crystal, space group, theory, result
Sb8Te9, #166, r2SCAN+rVV10, interband ε2 at 3 eV 14; interband ε2 at 5 eV 2.7
CaAuGe, #62, r2SCAN, bulk resistivity times mean free path along the axis where the product is largest 96.7 ×10⁻¹⁶ Ω m²